Simulation summary

MS-PBEl run on Sc2O [P6_3mc] finished: D(E) averaged from about 0.2 eV below to about 0.2 eV above EF = 0.927 states/eV per atom
r2SCAN run on YScPtPd [F-43m] finished: mean atomic volume = 20 Å^3/atom
PET-OMat-S (machine-learned potential) run on TaVSiC3 [P3m1] finished: mean atomic volume = 12 Å^3/atom
PBEsol run on InGa5N5Sb [P3m1] finished: mean atomic volume = 15 Å^3/atom
mBEEF run on BaBSe3 [P1], on the lattice of BaBS3 finished: calculated smallest direct gap = 1.538 eV
HSE06 run on Hf2AgCu [P4mm] finished: lowest q = 0 optical phonon frequency ν_opt (minus sign if imaginary) = 115.3 1/cm
r2SCAN run on CaAuSb [P63mc], -1.2% uniaxial strain along [1-100] finished: unit cell dimension a = 4.615 Å, c-axis length = 8.078 Å, calculated density = 7.926 g/cm^3, average nearest-neighbor distance = 2.862 Å, shortest Au nearest-neighbour distance = 2.710 Å, longest Au bond length in the first coordination shell = 3.491 Å
r2SCAN+D3(BJ) run on BiInS3 [Cmc2_1] finished: enthalpy of formation = -0.6 eV per atom